| formula | case | method | remark | Co 2p3/2 CLS relative to the substrate component [eV] |
|---|---|---|---|---|
| clean CoSi2(111) with the surface stacking sequence Si/Co/Si | surface Co atom (bonded to 7 Si, and to Cl of the adsorbate; 0.5 Å below the adsorbate-free surface's top heavy atom) beside reacted SiH2Cl2 (split into ClH2Si (on Co and Si) and Cl (on Co and Si)), adsorption density 0.91 nm⁻² | RPBE ΔSCF on r2SCAN+rVV10 geometries | its lab check passed, but had no case like this; other products may be lower | -0.30 |
| pristine cobalt (0001) substrate | surface Co atom (bonded to 9 Co, and to Mo of the adsorbate; 0.1 Å below the adsorbate-free surface's top heavy atom) beside reacted MoOCl4 (split into Cl2MoO (on Co) and 2 × Cl (on Co)), adsorption density 1.19 nm⁻² | PBEsol ΔSCF on r2SCAN+rVV10 geometries | its lab check passed, but had no case like this; other products may be lower; about the mean of a spin-split line | 0.31 |